Calculated properties

DFT-r2SCAN run on (10-2) ThSc8Nd7O24 surface (space group Pm) finished: surface energy = 1.27 J/m²
DFT-r2SCAN run on (01-12) Os10Ta3Hf2Sc5 surface (space group R-3m) finished: surface energy = 3.07 J/m²
DFT-r2SCAN run on Gd3AlO6 (space group Cmc21) finished: G-modulus = 65 GPa, Young's modulus E = 170 GPa
r2SCANh run on Pb8Ti15MoO40 (space group Cm) finished: computed fundamental gap including spin–orbit effects = 1.33 eV, ρ = 5.93 g/cm^3
DD-RSH-CAM, as a correction to r2SCAN+rVV10 run on (100) Mg3K4Rb2Si3Te6Se6 surface (space group Cmm2) finished: ionization energy (IE) calculated with the DD-RSH-CAM hybrid functional = 3.75 eV, electron affinity χ calculated with DD-RSH-CAM = 0.59 eV
DFT-r2SCAN run on CaBaO2 (space group R-3m) finished: ε(0) = 27.3
r2SCAN+rVV10 run on HgZn3Se3S (space group Cm) finished: ρ = 5.99 g/cm^3, formation energy with respect to competing phases = 28 meV/atom, cohesive energy = 2.81 eV atom⁻¹
DFT-r2SCAN run on ScBaKPoO6 (space group F-43m) finished: ΔEf = -2.28 eV atom⁻¹
r2SCAN+rVV10 run on Na2SrTh2N4 (space group R-3m) finished: net magnetic moment μ = 0.00 μB per atom
DFT-r2SCAN run on HgW5Ta2Ti (space group Cmcm) finished: ρ = 16.48 g/cm^3, formation energy with respect to competing phases = 38 meV/atom, cohesive energy = 6.84 eV atom⁻¹, density of states at the Fermi energy = 0.52 per eV per atom
DFT-r2SCAN run on (001) Zr8N5 surface (space group P-4m2) finished: surface energy = 1.66 J/m²
DFT-r2SCAN run on (102) Be8Se3S5 surface (space group P-4) finished: surface energy = 0.64 J/m²
RPBE run on Nb2TiS6 (space group P-3m1) (remark: on (0001)) finished: PZC (RPBE) = 1.32 V, RPBE electric double-layer capacitance = 11.0 μF/cm²
DFT-r2SCAN run on Ti9O17 (space group C2/m) (remark: the magnetic order is undecided) finished: net magnetic moment μ = 0.06 μB per atom
DFT-r2SCAN run on NbMoC (space group P3m1) finished: cell volume per atom = 13.3 Å^3/atom
DFT-r2SCAN run on V5Ga3O (space group P63/mcm), (10-10) surface finished: surface energy = 1.92 J/m²
r2SCANh run on MoKO2 (space group R-3m) finished: cell volume per atom = 13.3 Å^3/atom
DFT-r2SCAN run on TaNb (space group P42/mmc), (100) surface finished: surface energy = 2.51 J/m²
r2SCAN+rVV10 run on (101) Ac2O3 surface (space group P2_1/m) finished: VBM depth below vacuum = 4.87 eV
DFT-r2SCAN run on Sc2Ta3Ge4 (space group Pnma), (100) surface finished: work function Φ = 3.55 eV
DFT-r2SCAN run on (0001) Pb2ZnHf4C2 surface (space group R3m) finished: work function Φ = 4.78 eV
DFT-r2SCAN run on w-BN (space group P63mc) finished: ρ = 3.49 g/cm^3, formation energy with respect to competing phases = 78 meV/atom, cohesive energy = 6.79 eV atom⁻¹ [measured: density = 3.48 g/cm³ (wurtzite, 300 K); BN (phase not stated): cohesive energy = 1286.9 kJ/mol, or 6.669 eV per atom (atomization enthalpy at 298 K)]
DFT-r2SCAN run on La2ThScNi4 (space group Pmm2) finished: area-weighted mean surface energy from the Wulff construction = 0.86 J/m², area fraction of the dominant facet family in the Wulff shape = 44 %, particle flatness (Wulff model) = 1.84, Wulff shape elongation = 1.07, sphericity of the equilibrium crystal shape = 0.85, nanoparticle formation energy (size 5 nm) = -0.183 eV atom⁻¹
r2SCAN+rVV10 run on Ge31MoTe8Se24 (space group Cm) finished: G-modulus = 23 GPa, Young's modulus E = 57 GPa